Simulation summary

an antiparallel bilayer of HfS2 in AbC CbA stacking, under a vertical pressure of 8 GPa, sites lettered from the bottom, anions in capitals by HSE06-D3(BJ) on r²SCAN+rVV10 geometries (remark: not checked against measurements; sensitive to the layer spacing, which this method didn't relax) => stacking energy (enthalpy) referenced to AbC AcB 349.32 meV per unit cell
antiparallel bilayer PtS2 with eclipsed interfacial anions (AbC CbA stacking), P⊥ = 8 GPa, sites bottom → top, anions uppercase by DFT-LDA (remark: not checked against measurements) => stacking energy (enthalpy) referenced to AbC AcB 569.87 meV per unit cell, vdW gap d_vdW (atomic plane to atomic plane) 3.015 Å
antiparallel bilayer HfSe2 with eclipsed interfacial anions (AbC CbA stacking), P⊥ = 2 GPa, sites bottom → top, anions uppercase by HSE06-D3(BJ) on r²SCAN+rVV10 geometries (remark: not checked against measurements; sensitive to the layer spacing, which this method didn't relax) => stacking energy (enthalpy) referenced to AbC AcB 187.79 meV per unit cell
an antiparallel bilayer of SnSe2 midway between AbC AcB and AbC BaC stacking, under a vertical pressure of 4 GPa, sites lettered from the bottom, anions in capitals by rev-vdW-DF2 (remark: not checked against measurements; sensitive to the choice of valence shells) => stacking energy (enthalpy) referenced to AbC AcB 70.28 meV per unit cell, vdW gap d_vdW (atomic plane to atomic plane) 2.564 Å
antiparallel (AP) bilayer PtSe2 at 50% of the sliding displacement from AbC/AcB to AbC/BaC, P⊥ = 8 GPa, sites bottom → top, anions uppercase by optB86b-vdW (remark: not checked against measurements; sensitive to the choice of valence shells) => stacking energy (enthalpy) referenced to AbC AcB 97.85 meV per unit cell, vdW gap d_vdW (atomic plane to atomic plane) 2.408 Å